Simulation summary

PET-MAD-S 1.6 (machine-learned potential) predicts that ordered Ga₀.₅Al₀.₅Sb [Cm] has a bulk modulus of 50 GPa.